CsH<sub>2</sub>N (#8) / r2SCAN / volume 18.7 Å³ per atom
HgV2O6 (C2/m) / HSE06 / formation energy -1.95 eV per atom